First-principles data

HfCl4 adsorbed on a full inhibitor layer of dichlorodimethylsilane (bound by SiMe2Cl2 + H* → SiC2H6Cl* + HCl; 2.6 per nm²) on a-Si3N4 slab terminated by NH2 (4.3 nm⁻²) and NH (4.3 nm⁻²) (slab cell with a surface area of 1.16 nm²) was studied in HSE06-D3(BJ)//r2SCAN+rVV10 (remark: not checked against measurements; one patch of a glass that a learned potential made; the slab has a lower form), where its molecular adsorption energy (negative if bound) equals -0.75 eV.
wurtzite GaN with Ca on 16.7% of the cation sites and Si on 16.7% of the cation sites (stress-free, one quasi-random Ga32Ca8Si8N48 cell, uniform polarization reversal through the layered hexagonal structure) was studied in r2SCAN meta-GGA (remark: not checked against measurements), where its switching barrier equals 419.4 meV per formula unit, its energy of the reversed state relative to the start, with the dopants left in place equals -1.8 meV per formula unit and its spontaneous polarization (half the charge switched along c) equals 126.8 μC/cm².